## otherwise H-terminated 4H-SiC(11-20), reaction CH3* → CH2* + H* (decomposition of an adsorbed fragment; the group's H moves to a surface C atom that is bonded to its site) at two bonded surface atoms (Si-CH3 and bare C), 1.07 nm² cell
r2SCAN+rVV10 results
length of the new H-C bond in the product: 1.10 Å

## a-Si3N4 surface bearing 4.3 NH2 groups and 4.3 NH groups per nm², reaction N-H* + BuCCH → N-(BuCCH·H)* (BuCCH = 1-hexyne), 1.16 nm² cell
r2SCAN+rVV10 results
remark: its edge-sharing tetrahedra may be unusually reactive; one patch of a glass that a learned potential made; the slab has a lower form
length of the new H-C bond in the product: 1.08 Å
length of the new C-N bond in the product: 1.39 Å

## amorphous Al2O3 with 7.2 OH/nm², reaction O-H* + BuCCH → O-(BuCCH·H)* (BuCCH = 1-hexyne), 1.11 nm² cell
r2SCAN+rVV10 results
remark: includes a surface proton's move; one patch of a glass that a learned potential made; other bonds change too; the slab has a lower form
length of the new H-C bond in the product: 1.08 Å
length of the new C-O bond in the product: 1.41 Å

## methylated amorphous SiO2 (a model of SiOCH), with 2.8 Si-CH3 and 1.4 OH per nm², carrying the product of Ru(chd)(CO)3 → Ru(chd)(CO)2* + CO, reaction Ru(chd)(CO)2* + H2 → RuH(CO)2(chd·H)* (and then RuC8H10O2 leaves to the gas), 1.45 nm² cell
r2SCAN+rVV10 results
remark: one patch of a glass that a learned potential made; the slab may have a lower form
length of the new H-C bond in the product: 1.17 Å
length of the new Ru-H bond in the product: 1.62 Å